Computed values

F adsorbed on Mo(100) (weakest-bound F at 10.1 atoms/nm² (8/cell), most stable site, others still adsorbed) was studied in rev-vdW-DF2, where its maximum displacement d$_{max}$ of any host atom in response to all F in the supercell equals 0.23 angstrom and its host-lattice strain energy per cell due to all F atoms equals 0.85 eV.

$\mathrm{Ga_{i}}$ migration in indium phosphide (path: the lowest for long-range travel, charge +1) was studied in r²SCAN, where its activation energy for migration equals 1.10 eV.

An O atom (bonded to 2 Ga and 1 Zn; 2.14 Å from the defect) at interstitial H (charge -1; as a hydroxyl; nearest metals Zn at 2.4 Å, Zn at 2.5 Å, In at 2.6 Å, Ga at 2.9 Å and Ga at 3.3 Å) in amorphous In-Ga-Zn-O (In:Ga:Zn = 2:3:1) was studied in r²SCAN (remark: not checked against measurements; a learned potential made the glass; metals trap two of the electrons, and in HSE06 such forms are almost never as stable as charge +1; includes a lasting rearrangement of the glass; without the cell's charged background, about 0.2 eV higher per unit of positive charge; with the core hole its sign may differ), where its O 1s XPS binding energy shift (initial-state approximation) referenced to the mean of all O sites in the defect-free film equals 0.56 eV and its defect-induced initial-state shift in the O 1s binding energy of the same atom equals 0.02 eV.

Within r²SCAN, a pair made of an O atom occupying an As lattice site and a Zn atom occupying a Ga lattice site in gallium arsenide (charge 0, C3v symmetry, atom: the defect's O, with 3 Ga as neighbours) is found to have an Einstein wavenumber ν̃_E in the stiffest direction with the remaining atoms held fixed of 381 cm-1, a middle principal Einstein frequency of the atom with the rest of the lattice held fixed of 380 cm-1 and an Einstein wavenumber along the softest principal axis (all other atoms fixed) of 254 cm-1.

Within RPBE, isolated Co_ad on Cu(100) with a 1/4 ML C adlayer (remark: not checked against measurements; the added element's arrangement is assumed) is found to have an adatom migration barrier for hopping in the most favorable direction of 0.508 eV.

the bond-breaking step H$_{2}$O* → OH* + hydrogen adatom on ruthenium (0001) with a preadsorbed CH$_{2}$CHCHCH$_{2}$ density of 2.0 nm⁻² (slab area 1.02 × 10⁻¹⁴ cm² per cell) was studied in rev-vdW-DF2 (remark: this method missed its lab check on clean surfaces' barriers; any barrier to entering the layer is left out), where its transition-state level on the energy profile, with the gas-phase reactant as zero equals 0.16 eV.

Co_Al at the RhAl(110)/α-quartz SiO$_{2}$(0001) coincidence interface with O-terminated SiO$_{2}$ (ground-state solute site, one solute per 1.25 nm² of interface, lattice-matched at 10:6 surface cells with a 0° twist, SiO$_{2}$ strained by 0.9% and -1.1%) was studied in r²SCAN (remark: an idealized interface, with no sites tried inside the SiO2; the partner has distorted), where its smallest Co-Rh spacing around the Co solute equals 2.47 angstrom, its smallest Co-Al spacing around the Co solute equals 2.90 angstrom, its Co solute charge from Bader analysis equals 0.45 e, its magnetic moment of the Co solute (Hirshfeld) equals 2.17 μ_B and its Voronoi volume of the Co solute equals 13.1 Å³.

polar orthorhombic Hf$_{0.25}$Zr$_{0.75}$O$_{2}$ (space group 29) with cation-site Al at 6.25% and compensating O vacancies on 1.56% of the O sublattice (zero stress, single Zr$_{23}$Hf$_{7}$Al$_{2}$O$_{63}$ SQS, single domain, axis 1 ∥ long axis, axis 3 ∥ P (fluorite reference)) was studied in r²SCAN (remark: not checked against measurements), where its stiffness coefficient C44 equals 70 GPa, its stiffness coefficient C55 equals 51 GPa and its stiffness coefficient C66 equals 91 GPa.

A pair made of a Hf atom occupying a Si lattice site and a Hf atom occupying a Si lattice site in alpha-quartz silica (charge +1, spin 1/2, about C1 symmetry, nucleus: Hf with 6 O at 1.90 to 2.84 Å, part of the defect, 2.14 Å from the atom with the most spin) was studied in HSE (remark: the isotropic part lacks core polarization), where its principal component of A(¹⁷⁷Hf) with the smallest absolute value equals -28.8 MHz, its ¹⁷⁷Hf principal hyperfine coupling constant (middle by magnitude) equals -29.4 MHz and its largest-magnitude principal value of the ¹⁷⁷Hf hyperfine tensor equals -30.2 MHz.

the product complex of the gas-phase protolysis RhF6 + (CH3)2NNH2 → Rh(CH3N(CH3)NH)F5 + HF (quartet) was studied in PBE0-D3(BJ)//ωB97X-D3(BJ) (remark: not checked against measurements), where its ΔH(298 K) relative to separated reactants equals -364.4 kJ mol⁻¹.

Within RPBE on r2SCAN geometries, Be diffusion via vacancies in molybdenum monocarbide (P-6m2) (C sublattice, paired with V_C, rich limits at the elemental references or the onset of spontaneous vacancy formation, other compounds not considered) (remark: the same calculation in r2SCAN missed its lab check; diffusion in real samples may be far faster) is found to have a Q with thermal equilibrium vacancies (Mo-rich limit) of 3.33 eV and a Q with thermal equilibrium vacancies (C-rich limit) of 3.70 eV.

Within HSE, a pair made of a Be atom occupying a B lattice site and H at an interstitial site in hexagonal boron nitride (at the experimental lattice constant, q = 0, point group Cs) is found to have a d(H–N) at the defect of 1.028 angstrom and a H···N distance from the defect H atom to the nearest acceptor it points toward of 2.39 angstrom.